Calculated properties

Calculations on shear displacement of 1/6[112̄] across the (111) slip plane in gallium antimonide (GaSb) [F4̄3m] (glide set, n = 2×10²⁰ cm⁻³) with HSE06 on r²SCAN geometries (remark: not checked against measurements; the cell has little or no gap) yield a unstable stacking fault energy (relaxed only along the normal) of 1149 mJ/m² and a fault energy after the whole slip (relaxed only along the normal) of 44.9 mJ/m².
Calculations on shear displacement of 1/2[110] across the (001) slip plane in Ir3 Ta1 [Pm3̄m] (interplanar spacing 1.95 Å at the slip plane) with RPBE on r²SCAN geometries (remark: not checked against measurements) yield a unstable stacking fault energy (relaxed only along the normal) of 1830 mJ/m² and a fault energy after the whole slip (relaxed only along the normal) of 585 mJ/m².
With PBEsol on r²SCAN geometries, we obtain for shear displacement of 1/3[21̄1̄0] across the (0001) slip plane in gallium phosphide (GaP) [P6₃mc] (slip between the widely spaced atomic planes (shuffle)) (remark: not checked against measurements) a unstable stacking fault energy (relaxed only along the normal) of 1423 mJ/m².
With HSE06 on r²SCAN geometries, we obtain for shear displacement of 1/3[1̄21̄0] across the (101̄0) slip plane in beryllium oxide (BeO) [P6₃mc] (glide between the more closely spaced pair of atomic layers, 0.78 Å apart) (remark: not checked against measurements) a unstable stacking fault energy (also relaxed sideways) of 2312 mJ/m².